## monoclinic Mn6O7F5 [#8]
r2SCAN+U results
elastic shear modulus: 59.5 GPa
modulus of elasticity: 154 GPa
Poisson's ratio (μ): 0.29
density: 4.51 g/cm³
modulus of hydrostatic compression: 100 GPa
universal anisotropy index A^U: 4.2

## hexagonal SnIr2Mg4Ge [#187]
DFT-r2SCAN results
elastic shear modulus: 54.8 GPa
modulus of elasticity: 140 GPa
Poisson's ratio (μ): 0.28
density: 7.64 g/cm³
modulus of hydrostatic compression: 102 GPa
universal anisotropy index A^U: 0.29